Calculated properties

When the Sc$_{Ga}$–V$_{Ga}$ complex in wurtzite GaN (space group P6$_3$mc, #186) (charge -2, spin 1/2, about C1 symmetry, nucleus: Ga with 4 N at 1.92 to 1.96 Å, 1.92 Å from the atom with the most spin, the lower in isotropic coupling's size of 2 such) is calculated with r²SCAN on HSE06 geometries (remark: the isotropic part lacks core polarization; in a test radical the isotropic part was over 25% off the all-electron value), the Fermi contact term for ⁶⁹Ga is -102 MHz and the Ga-69 dipolar hyperfine constant A$_{dip}$ (A∥ = A$_{iso}$ + 2A_dip) is 1.11 MHz. We ran r²SCAN on HSE06 geometries on a vanadium atom occupying a Ga lattice site in β-Ga$_2$O$_3$ (charge 0, spin 1, on the Ga site with 6 O at a mean 2.00 Å, about Cs symmetry, nucleus: Ga with 4 O at 1.83 to 1.86 Å, 3.43 Å from the atom with the most spin, mean of 2 alike) (remark: the isotropic part lacks core polarization; in a test radical the isotropic part was over 25% off the all-electron value) and found that its Fermi contact term for ⁶⁹Ga is 8.26 MHz and its Ga-69 dipolar hyperfine constant A$_{dip}$ (A∥ = A$_{iso}$ + 2A_dip) is 0.61 MHz. We ran PBEsol on HSE06 geometries on the Ga$_{Al}$–Zr$_{Al}$ complex in corundum (Al$_2$O$_3$) (charge 0, spin 1/2, about C1 symmetry, nucleus: Ga with 6 O at 1.89 to 2.08 Å, part of the defect, 2.85 Å from the atom with the most spin) (remark: this charge is never the stable one; the isotropic part lacks core polarization) and found that its Fermi contact term for ⁶⁹Ga is -7.34 MHz and its Ga-69 dipolar hyperfine constant A$_{dip}$ (A∥ = A$_{iso}$ + 2A_dip) is 1.24 MHz. When the Ga$_{Al}$–Li$_{Al}$ complex in w-AlN (charge 0, spin 1, about Cs symmetry, nucleus: Ga with 4 N at 1.92 to 1.95 Å, part of the defect, 3.17 Å from the atom with the most spin) is calculated with DD-PBE0 on HSE06 geometries (remark: the isotropic part lacks core polarization), the Fermi contact term for ⁶⁹Ga is -47.0 MHz and the Ga-69 dipolar hyperfine constant A$_{dip}$ (A∥ = A$_{iso}$ + 2A_dip) is -0.75 MHz. We ran DD-PBE0 on HSE06 geometries on the N$_{As}$–O$_{As}$ complex in zinc-blende GaAs (charge 0, spin 1/2, about Cs symmetry, nucleus: Ga with 1 N at 2.03 Å and 3 As at 2.48 to 2.50 Å, 3.38 Å from the atom with the most spin) (remark: this charge is never the stable one; the isotropic part lacks core polarization) and found that its Fermi contact term for ⁶⁹Ga is 89.4 MHz and its Ga-69 dipolar hyperfine constant A$_{dip}$ (A∥ = A$_{iso}$ + 2A_dip) is 4.32 MHz. We ran PBEsol on HSE06 geometries on Cl on O's site next to Ga on Zr's site in monoclinic ZrO2 (space group P21/c) (charge +1, spin 1/2, on the O site with 3 Zr at a mean 2.09 Å, about C1 symmetry, nucleus: Ga with 4 O at 1.89 to 2.07 Å and 1 Cl at 2.34 Å, part of the defect, 2.57 Å from the atom with the most spin) (remark: this charge is never the stable one; the isotropic part lacks core polarization) and found that its Fermi contact term for ⁶⁹Ga is -16.6 MHz and its Ga-69 dipolar hyperfine constant A$_{dip}$ (A∥ = A$_{iso}$ + 2A_dip) is 0.86 MHz. When the Al$_{Ge}$–Ga$_{Ge}$ complex in rutile GeO$_2$ (charge -1, spin 1/2, about Cs symmetry, nucleus: Ga with 6 O at 1.89 to 2.05 Å, part of the defect, 2.05 Å from the atom with the most spin) is calculated with hybrid DFT (HSE06) (remark: the isotropic part lacks core polarization), the Fermi contact term for ⁶⁹Ga is -37.9 MHz and the Ga-69 dipolar hyperfine constant A$_{dip}$ (A∥ = A$_{iso}$ + 2A_dip) is -0.62 MHz. We ran PBEsol on HSE06 geometries on the O$_{P}$–Te$_{P}$ complex in cubic GaP (charge +1, spin 1/2, about C1 symmetry, nucleus: Ga with 4 P at 2.36 Å, 3.87 Å from the atom with the most spin, the lower in isotropic coupling's size of 2 such) (remark: this charge is never the stable one; the isotropic part lacks core polarization) and found that its Fermi contact term for ⁶⁹Ga is 101 MHz and its Ga-69 dipolar hyperfine constant A$_{dip}$ (A∥ = A$_{iso}$ + 2A_dip) is 4.21 MHz. We ran hybrid DFT (HSE06) on the Ga$_{Hf}$–N$_{O}$ complex in ordered Hf$_{0.5}$Zr$_{0.5}$O$_2$ (space group Pc, #7) (polar orthorhombic phase, Hf and Zr in alternate (001) planes, charge +1, spin 1/2, on the O site with 2 Hf and 1 Zr at a mean 2.11 Å, about C1 symmetry, nucleus: Ga with 4 O at 1.86 to 2.15 Å and 1 N at 1.92 Å, part of the defect, 1.92 Å from the atom with the most spin) (remark: the isotropic part lacks core polarization) and found that its Fermi contact term for ⁶⁹Ga is -161 MHz and its Ga-69 dipolar hyperfine constant A$_{dip}$ (A∥ = A$_{iso}$ + 2A_dip) is 3.11 MHz. When the Ga$_{Mg}$–V$_{Mg}$ complex in rock-salt MgO (charge 0, spin 1/2, about Cs symmetry, nucleus: Ga with 6 O at 1.95 to 2.13 Å, part of the defect, 4.6 Å from the atom with the most spin) is calculated with DD-PBE0 on HSE06 geometries (remark: HSE06, which gave the structure, may spread the hole too far; the isotropic part lacks core polarization), the Fermi contact term for ⁶⁹Ga is -1.74 MHz and the Ga-69 dipolar hyperfine constant A$_{dip}$ (A∥ = A$_{iso}$ + 2A_dip) is 0.20 MHz. We ran DD-PBE0 on HSE06 geometries on the B$_{C}$–Ga$_{Si}$ complex in 4H-SiC (4H polytype, charge -1, spin 1/2, on the hexagonal site of Si and the quasi-cubic site of C, about Cs symmetry, nucleus: Ga with 3 C at 1.98 Å and 1 B at 2.12 Å, part of the defect, 2.12 Å from the atom with the most spin) (remark: the isotropic part lacks core polarization) and found that its Fermi contact term for ⁶⁹Ga is 69.9 MHz and its Ga-69 dipolar hyperfine constant A$_{dip}$ (A∥ = A$_{iso}$ + 2A_dip) is 75.3 MHz.